DFT results

amorphous InGaZnO4, O atom (bonded to 3 Ga at 1.87 to 1.98 Å), defect-free, quenched sample 8 by HSE06 on r2SCAN geometries (remark: such values missed their lab check; a learned potential made the glass) -> C_Q (e²qQ/h) of ¹⁷O 3.31 MHz
amorphous In-Ga-Zn oxide (In:Ga:Zn = 2:1:1), O atom (bonded to 3 In and 1 Ga; 2.46 Å from the defect) at interstitial H (charge +1; as a hydroxyl; nearest metals Zn at 2.4 Å, Ga at 2.5 Å, In at 2.6 Å, In at 2.7 Å and In at 2.7 Å) by LAK on r2SCAN geometries (remark: such values missed their lab check; a learned potential made the glass; the sign means little, as η is near 1) -> C_Q (e²qQ/h) of ¹⁷O -2.97 MHz
amorphous phase of In-Ga-Zn-O with 1:2:1 cation stoichiometry, O atom (bonded to 1 Ga and 3 Zn; 2.89 Å from the defect) at an O vacancy holding one H (charge +1; as H on metal; the missing O was bonded to 1 In, 1 Ga and 1 Zn; nearest metals Ga at 1.7 Å, Zn at 1.9 Å, In at 2.9 Å, Zn at 3.5 Å and Ga at 3.5 Å) by LAK on r2SCAN geometries (remark: such values missed their lab check; a learned potential made the glass; includes a lasting rearrangement of the glass) -> C_Q (e²qQ/h) of ¹⁷O 0.81 MHz
amorphous In-Zn oxide (In:Zn = 1:2), O atom (bonded to 2 In and 2 Zn at 1.99 to 2.14 Å), defect-free, quenched sample 2 by HSE06 on r2SCAN geometries (remark: such values missed their lab check; a learned potential made the glass; the sign means little, as η is near 1) -> C_Q (e²qQ/h) of ¹⁷O 1.06 MHz